[HSE06 on r2SCAN geometries] non-crystalline In-Zn oxide of metal composition In:Zn = 1:5, Zn atom (neighbours O at 1.91, 1.92 and 1.95 Å; nearest metal Zn at 2.69 Å; 2.02 Å from the defect) at an O vacancy (charge +1; the missing O was bonded to 1 In and 4 Zn; nearest metals Zn at 2.0 Å, Zn at 2.0 Å, Zn at 2.0 Å, In at 2.5 Å and Zn at 2.7 Å) (remark: not checked against measurements; a learned potential made the glass; it may ionize in a larger cell; the isotropic part lacks core polarization; this form is never the stable one in HSE06): isotropic ⁶⁷Zn hyperfine coupling = 120 MHz, principal ⁶⁷Zn hyperfine value (smallest in size) = 111 MHz, principal ⁶⁷Zn hyperfine value (middle in size) = 113 MHz, principal ⁶⁷Zn hyperfine value (largest in size) = 135 MHz
[r2SCAN] bixbyite In2O3, palladium atom occupying an indium lattice site, Wyckoff 8a site, 6-fold coordinated by O, mean neighbour distance 2.18 Å: distance from the Pd atom to its nearest neighbour, O (charge +1) = 2.03 Å, displacement of the Pd atom from the lattice site (charge +1) = 0.00 Å, distance from the Pd atom to its nearest neighbour, O (charge 0) = 2.06 Å, displacement of the Pd atom from the lattice site (charge 0) = 0.00 Å
[optB88-vdW//rev-vdW-DF2] elementary step Nb(CH3)Cl2* + * → Nb(CH3)Cl* + Cl* on NbSi2(10-12) with Si termination (remark: the same calculation in rev-vdW-DF2 missed its lab check; the surface itself rearranges): activation barrier from the adsorbed reactant = 0.55 eV
[HISS] baddeleyite-type HfO2, interstitial hydrogen adjacent to interstitial hydrogen, total magnetic moment 1 μB for q = -1 and 0 μB for q = -2, metastable configuration at q = -1 (remark: one charge is never the lowest (negative U); it has rearranged away from the named sites; the pair isn't bound at some charges; the host also self-traps holes; such barriers missed their lab check, and real ones can be far lower): Marcus capture barrier (hole capture at charge -2) = 0.26 eV